Simulation summary

| crystal | case | theory | remark | ionization energy [eV] |
|---|---|---|---|---|
| InGa5Te5Se | sheet, biaxial in-plane strain ε = +2.25% | RPBE | doubtful | 5.3 |
| GeSe | sheet | PBE | - | 4.9 |
| GeS | sheet, biaxial in-plane strain ε = +2.4% | revPBE | - | 5.1 |
| BiSbTe3 | sheet | LDA | - | 5.3 |
| InSe | sheet, -0.75% biaxial strain in its plane | PBE | - | 6.0 |
| BSb | sheet | r2SCAN+rVV10 | - | 4.7 |
| ordered AlSe0.5S0.5 | sheet | PBE | - | 6.0 |
| AsSbSTe2 | sheet, biaxial in-plane strain ε = +2% | PBE+SOC | - | 5.0 |